Simulation summary

hydroxylated (-111) surface of monoclinic ZrO2 with 4.5 bridging OH groups per nm², intact adsorbed N2O, coverage = 0.75/nm2 by r2SCAN on r2SCAN+rVV10 geometries -> adsorbate-induced vacuum level shift relative to the adsorbate-free surface -0.13 eV
pristine Cu2O(111) after adsorption of 2.4 HCl/nm², removal of one surface atom as CuCl(g), 1.24 nm² surface cell by r2SCAN+rVV10 (remark: not checked against measurements; a rebuilt layer, which a real surface needn't reach; an upper bound) -> ΔE_rem (minimum over sites found, any ligands supplied by the surface) 3.66 eV
near-interface O vacancy in HfO2/Ge(001), 2.4 Å into the amorphous HfO2 from interface 1, the upper (001) face of Ge against HfO2, total charge +1, reaction: H in the O vacancy → the vacancy + H on a nearby anion by HSE06 + transition-state theory with a kT/h prefactor (remark: one path at one site in one model; more than one step, with one saddle converged; not checked against measurements) -> log10(kf/s⁻¹) with zero-point energy correction at 125 °C -15.4, log10(kf/s⁻¹) with zero-point energy correction at 400 °C -3.6
the reaction Ni(CH2CHCH2)(Cp)* → Ni(CH2CHCH)(Cp)* + H* on Al/Ni-terminated NiAl(110) precovered with 5.3 CH3 per nm², 0.94 nm² cell by r2SCAN+rVV10//rev-vdW-DF2 (remark: the same calculation in rev-vdW-DF2 missed its lab check on clean surfaces' barriers) -> activation energy from the adsorbed reactant 1.13 eV, Ea,app (from the gas-phase reactant) 0.41 eV, coverage-induced shift of the transition-state energy from its clean-surface value, both relative to the gas phase 0.19 eV
beta-Si3N4 (P63/m), Ti on Si's site next to a vacancy of N, on the N site with 3 Si neighbours at a mean 1.74 Å, net spin 1 μB at charge -2 and 2 μB at charge -3 by HSE06 (remark: the spin is unsure) -> (2−/3−) defect level above the top of the valence band 5.54 eV, (2−/3−) defect level below the bottom of the conduction band 0.23 eV
the reaction SiH3N(CH3)2* → N(CH3)2* + SiH3* on Ni/Si-terminated NiSi(111) precovered with 3.5 N(CH3)2 per nm², 1.16 nm² cell by RPBE//rev-vdW-DF2 (remark: the barrier may be far too high, as the path may not begin at the reactant's lowest pose; the layer rearranges into a higher form than its reference, and a lower one may exist; getting through the layer probably has a higher barrier) -> Ea,app (from the gas-phase reactant) 2.56 eV
a shorted capacitor of polar (Pca21) Hf0.5Zr0.5O2 (001) between Ti-ended TiN(111) electrodes, 8 cation planes thick, ordered alloy, rock-salt TiN strained to fit the film, abrupt single-domain model, polarization counted from cubic fluorite, with Zr in place of all the outermost cations at its top interface, polarized away from the top interface, at the interface that the polarization points away from by r2SCAN+rVV10 (remark: not checked against measurements; the film became distorted at an interface) -> number of contacts from film O to electrode Ti, normalized by interface area 22.7 per nm², closest O(film)···Ti(electrode) contact 2.09 Å, average contact length d_avg from oxygen in the film to titanium in the electrode 2.15 Å, number of contacts from film Zr to electrode Ti, normalized by interface area 26.5 per nm², closest Zr(film)···Ti(electrode) contact 2.89 Å, average contact length d_avg from zirconium in the film to titanium in the electrode 3.43 Å
a-InGaZnO (In:Ga:Zn = 1:2:1), O atom (bonded to 1 In and 2 Ga at 1.82 to 2.20 Å), melt-quench model no. 7, without defects by r2SCAN with semicore states (remark: such values missed their lab check; a learned potential made the glass) -> C_Q(¹⁷O) 5.66 MHz
clean Cu(111), C atom (bonded to H and 2 C, and to Cu of the surface; one of 2 alike) of intact adsorbed ScCp3, coverage = 1.14/nm2 by RPBE ΔSCF on r2SCAN+rVV10 geometries (remark: not checked against measurements; partly dissociated, with a bond stretched by over 18%) -> core-level C 1s binding-energy shift (relative to C bonded to H, 2 C and Sc in gaseous ScCp3, after adding the adsorbate-free surface's work function) -0.69 eV
V_N–H complex near the pseudomorphic Al0.25Ga0.75N/GaN(0001) interface, 1.0 Å into the Al0.25Ga0.75N from interface 1, the Ga face, (0001), of GaN against Al0.25Ga0.75N by HSE06 (remark: one site in one model; one charge is only metastable; the passivant doesn't stay bonded at the defect; its depth differs with its charge; this method missed its lab check) -> (+4/+2) charge transition level above the VBM of GaN -0.20 eV, (+3/+2) charge transition level above the VBM of GaN -1.04 eV
alpha-quartz silica, boron dopant on a silicon site complexed with interstitial lithium (B(Si)–Li(i)), charge +1, spin 1/2, about C1 symmetry, nucleus: Si with 4 O at 1.59 to 1.67 Å, 1.67 Å from the atom with the most spin by HSE06 (remark: the isotropic part lacks core polarization) -> ²⁹Si HFC Axx (principal value of smallest magnitude) 32.7 MHz, median-magnitude eigenvalue of A(²⁹Si) 34.9 MHz, ²⁹Si HF tensor principal value Aii (largest in magnitude) 35.8 MHz
zinc oxide, copper dopant on a zinc site complexed with a sulfur dopant on an oxygen site (Cu(Zn)–S(O)), charge 0, spin 1/2, about Cs symmetry, nucleus: S with 1 Cu at 2.22 Å and 3 Zn at 2.25 to 2.26 Å, part of the defect, 2.22 Å from the atom with the most spin by HSE06 -> CQ(³³S) -6.86 MHz, EFG asymmetry parameter η 0.11, spin density integrated over the atom's Voronoi cell 0.117 electrons, s contribution to the site's PAW-sphere spin magnetisation 0.008 electrons, local p-channel spin population (PAW-sphere projection) 0.074 electrons, Nd↑ − Nd↓ in the atom's PAW sphere -0.001 electrons